DFT results

Within DFT-PBEsol, Ag on the Pt site (Ag(Pt)) in Mg-Pt-Ga compound MgPt2Ga (space group P4/mmm, No. 123) (1 out of 16) is found to have a substitution energy of 1.49 eV. Within r2SCAN+D3(BJ), Cl on the O site (Cl(O)) (site 4 of 6) in vanadium oxide (VO3) (space group C2/m, No. 12) (1 out of 24) (remark: doubtful: it includes the strain energy of another functional's geometry) is found to have a substitution energy of 2.98 eV. Ge substituting for Pd in B2 PdAl (space group Pm-3m) (1 in 16) was studied in SOGGA11 (remark: doubtful), where its substitution energy equals 2.21 eV. Cr substituting for Mn in Na2MnTeO6 (space group R3) (1 in 4) was studied in DFT-HSE06 (remark: doubtful: it includes the strain energy of another functional's geometry), where its substitution energy equals -0.53 eV. Within SevenNet-l3i5 (machine-learned potential), S on the O site (S(O)) in La5Si3O (space group P6_3/mcm, No. 193) (1 out of 4) is found to have a substitution energy of 1.80 eV. Within DFT-PBEsol, Ta on the Sc site (Ta(Sc)) in scandium selenide (Sc2Se) (space group P6_3/mmc, No. 194) (1 out of 16) is found to have a substitution energy of 1.28 eV. Within r2SCAN+SOC, Hf on the Ti site (Hf(Ti)) (site 1 of 2) in titanium tantalum niobium carbide (Ti2TaNbC4) (space group P4mm, No. 99) (1 out of 8) (remark: doubtful: it includes the strain energy of another functional's geometry) is found to have a substitution energy of 0.12 eV. Within AM05, Ag on the Nb site (Ag(Nb)) in niobium sulfide (NbS) (space group P3m1, No. 156) (1 out of 18) (remark: doubtful: it includes the strain energy of another functional's geometry) is found to have a substitution energy of 2.16 eV. Within r2SCAN+D3(BJ), Bi on the Zr site (Bi(Zr)) in orthorhombic SrZrO3 (space group Pnma, No. 62) (1 out of 8) is found to have a substitution energy of 8.72 eV. Within rev-vdW-DF2, Bi on the Hf site (Bi(Hf)) (next to 6 Se) in Hf2SSe3 (space group P3m1, No. 156) (1 out of 8) is found to have a substitution energy of 4.19 eV. Mn on the Ni site (Mn(Ni)) in nickel aluminum oxide (NiAl2O4) (space group I4_1/amd, No. 141) (1 out of 4) was studied in DFT-PBEsol, where its substitution energy equals -1.76 eV. Within DFT-PBEsol, C on the Ga site (C(Ga)) (5-fold site) in Ga2GeO5 (space group Pnnm, No. 58) (1 out of 8) is found to have a substitution energy of 5.35 eV. Within DFT-PBEsol, Zn on the Pd site (Zn(Pd)) in Y-Pd-Ga compound Y2PdGa (space group P2_1/m, No. 11) (1 out of 8) is found to have a substitution energy of 1.14 eV. Ni on the Li site (Ni(Li)) (3-fold site) in lithium oxide (Li2O) (space group Pnma, No. 62) (1 out of 32) was studied in DFT-HSE06, where its substitution energy equals 2.60 eV. Vanadium on the In site in TiAl3-type Pd3In (1 out of 8) was studied in DFT-HSE06 (remark: doubtful: it includes the strain energy of another functional's geometry), where its substitution energy equals 0.90 eV. Within GAM, Cl on the S site (Cl(S)) (site 3 of 6) in Ge3Bi2S6 (space group Cm, No. 8) (1 out of 18) (remark: doubtful: it includes the strain energy of another functional's geometry) is found to have a substitution energy of -0.83 eV. Within DFT-r2SCAN, Ag on the In site (Ag(In)) in fluorite-type AuIn2 (1 out of 16) (remark: doubtful) is found to have a substitution energy of 0.51 eV. Pd on the Cu site (Pd(Cu)) (6-fold site) in Sr-Pt-Cu compound SrPtCu4 (space group P-6m2, No. 187) (1 out of 24) was studied in SevenNet-0 (machine-learned potential), where its substitution energy equals -0.52 eV. Within DFT-r2SCAN, C on the N site (C(N)) (next to 3 Hf and 3 Mo) in hafnium zirconium molybdenum nitride (HfZr2MoN4) (space group P3m1, No. 156) (1 out of 16) is found to have a substitution energy of 0.61 eV. Within DFT-PBEsol, Zn on the Hg site (Zn(Hg)) in wurtz-stannite Cu2HgSiS4 (1 out of 4) is found to have a substitution energy of -1.14 eV. S on the O site (S(O)) (site 4 of 4) in MgO8Cl2 (space group P2_1/c, No. 14) (1 out of 32) was studied in DFT-PBEsol (remark: doubtful: the cell isn't fully relaxed), where its substitution energy equals 2.76 eV. Cu substituting for Fe in FeZrBr6 (space group C2/m) (1 in 4) was studied in rVV10, where its substitution energy equals 0.71 eV. Within r2SCAN+D3(BJ)-ATM, O substituting for N (site 1 of 3) in VW5N6 (space group P-6m2) (1 in 24) is found to have a substitution energy of -0.31 eV. Within DFT-PBEsol, Zn on the Ga site (Zn(Ga)) (site 1 of 2) in MnGa2S3Te (space group P1, No. 1) (1 out of 10) is found to have a substitution energy of 0.55 eV.